Simulation summary

VRb2Se5 (C2, no. 5) / r²SCAN (remark: not the ground state) / magnetization M 0.12 μ_B/atom
LaNi6Ge4 (P-6m2), Zn substituting for Ge (9-fold site), 1 in 12 / r²SCAN / substitutional energy 0.85 eV
CaMg2PBi(11-20) surface (P3m1, no. 156), thickness t = 8.9 Å / PBEsol / IP 4.25 eV
ZrHfPbBaO6 (F-43m, no. 216) / MS1 (remark: doubtful: it includes the strain energy of another functional's geometry) / ΔE_mix vs. Fm-3m BaPbHf2O6 and Fm-3m BaPbZr2O6 -0.310 meV atom⁻¹
Au3Mg4As (R-3m, no. 166) / PET-MAD-S 1.6 (machine-learned potential) (remark: without LO-TO splitting) / top zone-centre optical mode 254 cm⁻¹
InScCaO4 (Cmc2_1, no. 36) / r²SCAN / electron effective mass m* 0.46 m_0
Cu3SbTe4(100) surface (I-42m, no. 121), thickness t = 9.0 Å / r²SCAN / calculated E_g 0.00 eV
AlNaI4(100) surface (I-4, no. 82), thickness t = 14.3 Å / LDA (remark: doubtful: it includes the strain energy of another functional's geometry) / surface energy γ 0.05 J m-2
NbZrN(100) surface (P4/nmm, no. 129), thickness t = 4.9 Å / SevenNet-0 (machine-learned potential) / surface energy γ 1.88 J m-2
IrTaSi(110) surface (Pnma, no. 62), thickness t = 6.5 Å / r²SCAN / work function 4.53 eV
MnLiO2 (Fddd, no. 70), Pb on the Li site (Pb_Li), 1 of 8 replaced / PBEsol / substitutional energy 5.32 eV
monoclinic YKRb2F6, neutral K self-interstitial (K_i), 40-atom cell, chemical potentials of the pure elements / PBEsol / energy of formation 2.09 eV
PbSr4Se5(100) surface (I4/m, no. 87), thickness t = 4.9 Å / HSE06 / mean NN distance 2.975 Å / slab thickness between the outermost nuclei 4.665 Å / minimum interatomic distance 2.926 Å
Ta2MgS4 (Pnnm, no. 58) / PBEsol / cell volume per atom 17.5 Å³ per atom
Al4Ni3Co2Ti (P4mm, no. 99), Pb on the Al site (Pb_Al) (site 3 of 4), 1 of 16 replaced / r2SCAN+rVV10+SOC (remark: doubtful: it includes the strain energy of another functional's geometry) / substitutional energy 3.13 eV
NbTa4(001) surface (I4/m, no. 87), thickness t = 8.2 Å / PET-OMat-S (machine-learned potential) / surface energy γ 2.42 J m-2